DFT results

Compound, Case, Method, Result
second intermediate in the aqueous cleavage of the B-O bond of B(OH)2-OSi(OH)3 (a cluster model of borosilicate glass) by water, "2 further explicit waters, in pure water, associative path; at this point: adduct", B3LYP-D4/C-PCM, interatomic distance r(B-O) for the bond to the departing group 1.670 Å
intermediate in the aqueous cleavage of the B-O bond of B(OH)F-OSi(OH)3 (a cluster model of borosilicate glass) by two HF, "3 further explicit waters, etchant at 1 mol/L, its parts already together, associative path; at this point: adduct", B3LYP-D4/C-PCM, interatomic distance r(B-O) for the bond to the departing group 1.428 Å
the transition state of the gas-phase ligand exchange Rh(acac)(cod) + BCl3 → Rh(cod)Cl + BCl2OC(CH3)(CHC(CH3)(O)), "singlet path, step 2 of 2; acac: acetylacetonate, cod: 1,5-cyclooctadiene", ωB97X-D3(BJ), d(B–O) for the bond formed by the reaction 1.37 Å; Mayer bond order of the B–O bond formed in the reaction 1.29
the first intermediate in the aqueous cleavage of the B-O bond of BF2-OSi(OH)3 (a cluster model of borosilicate glass) by H2F3⁻, "3 further explicit waters, etchant at 1 mol/L, associative path; at this point: adduct", B3LYP-D4/C-PCM, interatomic distance r(B-O) for the bond to the departing group 1.438 Å
fourth transition state in the aqueous cleavage of the B-O bond of B(OH)2-OSi(OH)3 (a cluster model of borosilicate glass) by water, "6 further explicit waters, in pure water, associative path; at this point: B-O breaks", B3LYP-D4/C-PCM, interatomic distance r(B-O) for the bond to the departing group 1.869 Å; imaginary frequency (absolute value) 164 1/cm
initial complex of SiH(OCH₃)₃ with BH₃ on the gas-phase ligand-exchange pathway to SiH₂(OCH₃)₂ + BH₂OCH₃, multiplicity = 1, ωB97X-D3(BJ), d(B–O) for the bond formed by the reaction 1.64 Å; Mayer bond order of the B–O bond formed in the reaction 0.49